Q: What does r2SCAN+rVV10 shifted to the HSE06 gap give for La<sub>2</sub>SiO<sub>4</sub>I<sub>2</sub> (P-1)?
A: The principal refractive index at 589 nm (axis inclined 54° to c) is 1.99, the n(589 nm) at 34° from the b axis is 2.03 and the RI at 589 nm (along a) is 2.04.

Task: estimate the DFT (r2SCAN) result for intermetallic Y<sub>5</sub>AuGa<sub>4</sub> (P4/mmm).
Answer: Y 4d electron count per atom (filled states) 2.1, E<sub>F</sub>-referenced center of mass of the occupied Y 4d partial DOS -2.43 eV, Au 5d electron count per atom (filled states) 9.6, E<sub>F</sub>-referenced center of mass of the occupied Au 5d partial DOS -5.11 eV, Ga 4s electron count per atom (filled states) 1.2 and E<sub>F</sub>-referenced center of mass of the occupied Ga 4s partial DOS -6.53 eV

Task: estimate the r2SCAN+U+rVV10 result for the manganese platinum iodide Mn<sub>2</sub>PtI<sub>8</sub> (C2/m).
Answer: average net Bader charge per Mn atom 1.16 e, average net Bader charge per Pt atom 0.10 e and average net Bader charge per I atom -0.30 e

Q: What does r2SCAN+rVV10 give for ordered Rb<sub>0.5</sub>Li<sub>0.5</sub>TlCl<sub>4</sub> (R32)?
A: The in-plane (ab) hole effective mass is 2.1 m_0 and the hole mass parallel to the c-axis is 5.8 m_0.